Simulation summary

| Crystal | Case | Theory | Remark | Result |
|---|---|---|---|---|
| amorphous SiO2 (OSiMe3: 2.1 nm⁻², OH: 2.1 nm⁻²) | surface Si atom (bonded to O and 2 C, and to O of the adsorbate; 1.3 Å below the adsorbate-free surface's top heavy atom) beside reacted O2 (turned into CH3O2 (with CH3 from the slab, on Si)), adsorbed at an areal density of 0.69/nm² | r²SCAN ΔSCF on r²SCAN+rVV10 geometries | its lab check passed, but had no case like this; one small patch, and a learned potential made the glass; the surface is metastable, as it has a lower form; other products may be lower | core-level Si 2p3/2 binding energy (from the vacuum level of the adsorbate-free surface, calibrated to one measured line) 106.40 eV; core-level Si 2p3/2 binding-energy shift (relative to the substrate's own line) -1.98 eV; initial-state part of the Si 2p3/2 shift (relative to the substrate's own line) -1.80 eV; final-state (screening) part of the Si 2p3/2 shift (relative to the substrate's own line) -0.18 eV |
| bare Pnma-NiSi(010) (shortest cell edge along b) | surface Si atom (bonded to 4 Ni and Si, and to S of the adsorbate; 0.1 Å above the adsorbate-free surface's top heavy atom; one of 2 alike) beside intact adsorbed SF4, adsorbed at an areal density of 0.89/nm² | PBEsol ΔSCF on r²SCAN+rVV10 geometries | its lab check passed, but had no case like this; the thin slab distorts; the surface is metastable, as it has a lower form; at best metastable, as a reacted form is lower | core-level Si 2p3/2 binding energy (from the Fermi level, calibrated to one measured line) 99.43 eV; core-level Si 2p3/2 binding-energy shift (relative to the substrate's own line) -0.34 eV |
| bare CoSi2(111) slab whose topmost trilayer is Si–Co–Si | surface Si atom (bonded to 3 Co and 2 Si, and to Cl and W of the adsorbate; 0.1 Å above the adsorbate-free surface's top heavy atom) beside reacted WOCl4 (split into Cl2OW (on Co and Si), Cl (on Si) and Cl (on Co and Si)), adsorbed at an areal density of 0.91/nm² | RPBE ΔSCF on r²SCAN+rVV10 geometries | its lab check passed, but had no case like this; other products may be lower | core-level Si 2p3/2 binding energy (from the Fermi level, calibrated to one measured line) 99.67 eV; core-level Si 2p3/2 binding-energy shift (relative to the substrate's own line) 0.17 eV |
| pristine β-Si3N4(0001) | surface Si atom (bonded to 3 N, and to F of the adsorbate; 0.2 Å below the adsorbate-free surface's top heavy atom; one of 2 alike) beside reacted CHF3 (split into CHF (on N) and 2 × F (on Si)), adsorbed at an areal density of 0.67/nm² | r²SCAN ΔSCF on r²SCAN+rVV10 geometries | its lab check passed, but had no case like this; the surface is metastable, as it has a lower form; other products may be lower | core-level Si 2p3/2 binding energy (from the vacuum level of the adsorbate-free surface, calibrated to one measured line) 106.81 eV; core-level Si 2p3/2 binding-energy shift (relative to the substrate's own line) 0.00 eV; initial-state part of the Si 2p3/2 shift (relative to the substrate's own line) -0.32 eV; final-state (screening) part of the Si 2p3/2 shift (relative to the substrate's own line) 0.32 eV |